The (10-10) face of AlVN<sub>2</sub> (aluminum vanadium nitride) (No. 194) was studied in r²SCAN, where its surface energy equals 2.49 J/m2. Within r2SCAN+rVV10, the (01-13) face of NaYZn<sub>2</sub>S<sub>4</sub> (sodium yttrium zinc sulfide) (No. 164) is found to have a surface energy of 0.67 J/m2. Within r²SCAN, the (10-10) face of intermetallic TiRu<sub>4</sub>Ga<sub>5</sub> (No. 164) is found to have a surface energy of 1.54 J/m2. Within r2SCAN+rVV10, the (221) face of As<sub>3</sub>In<sub>4</sub>Sb (No. 63) is found to have a surface energy of 0.50 J/m2. Within r²SCAN, the (0001) face of intermetallic Ti<sub>3</sub>Mo<sub>2</sub>Tc<sub>2</sub> (No. 166) is found to have a surface energy of 2.85 J/m2. Within r2SCAN+rVV10, the (10-11) face of Ba<sub>3</sub>F<sub>3</sub>N (No. 148) is found to have a surface energy of 0.44 J/m2. Within r²SCAN, the (112) surface of LaNiIrAs2 (P4/nmm) (no spin) is found to have a surface energy of 0.93 J/m2. Within r2SCAN+U, the (0001) surface of CsNi3FeO8 (R-3m) is found to have a surface energy of 0.28 J/m2. Within r²SCAN, the (101) face of Ta<sub>11</sub>O<sub>2</sub> (tantalum oxide) (No. 1) is found to have a surface energy of 2.26 J/m2. The (110) surface of HgSn15S16 (Cmc21) was studied in r2SCAN+rVV10, where its surface energy equals 0.46 J/m2. Within r2SCAN+rVV10, the (102) face of Li<sub>3</sub>InSb<sub>2</sub> (lithium indium antimonide) (No. 122) is found to have a surface energy of 0.58 J/m2. The (001) face of intermetallic Ti<sub>7</sub>AgGa<sub>2</sub> (No. 123) was studied in PBEsol, where its surface energy equals 1.65 J/m2. Within r²SCAN, the (101) face of BaCuFSe (No. 129) is found to have a surface energy of 0.48 J/m2. Within r²SCAN, the (111) face of Ti<sub>6</sub>Ga<sub>2</sub>O (titanium gallium oxide) (No. 225) is found to have a surface energy of 1.90 J/m2. Within r2SCAN+U, the (001) face of BaSr<sub>11</sub>Fe<sub>8</sub>O<sub>24</sub> (barium strontium iron oxide) (No. 8) is found to have a surface energy of 0.69 J/m2. Within r2SCAN+rVV10, the (112) face of intermetallic Rh<sub>2</sub>Pd<sub>6</sub>ZnIn<sub>7</sub> (No. 123) is found to have a surface energy of 1.34 J/m2. The (1-20) face of Mg<sub>7</sub>O<sub>40</sub>RhSn<sub>15</sub>Tl (No. 1) was studied in r²SCAN, where its surface energy equals 0.91 J/m2. The (010) face of CaTa<sub>8</sub>C<sub>8</sub> (calcium tantalum carbide) (No. 65) was studied in r²SCAN, where its surface energy equals 0.57 J/m2. The (120) face of Pt<sub>8</sub>GaAs (platinum gallium arsenide) (No. 83) was studied in r2SCAN+rVV10, where its surface energy equals 1.46 J/m2. The (102) face of Co<sub>2</sub>LaO<sub>8</sub>PrSrTh (No. 99) was studied in r²SCAN, where its surface energy equals 0.91 J/m2. Within r²SCAN, the (001) face of Hf<sub>4</sub>ZrN<sub>4</sub> (hafnium zirconium nitride) (No. 87) is found to have a surface energy of 1.68 J/m2. The (11-23) face of Mn<sub>3</sub>FeCo<sub>4</sub>Sb<sub>2</sub> (manganese iron cobalt antimonide) (No. 166) was studied in r²SCAN, where its surface energy equals 1.83 J/m2. The (11-20) face of LaWN<sub>3</sub> (lanthanum tungsten nitride) (No. 161) was studied in r²SCAN, where its surface energy equals 1.43 J/m2. Within r²SCAN, the (110) face of Ba<sub>2</sub>AlTaO<sub>6</sub> (barium aluminum tantalate) (No. 225) (another termination) (remark: may be polar) is found to have a surface energy of 3.40 J/m2.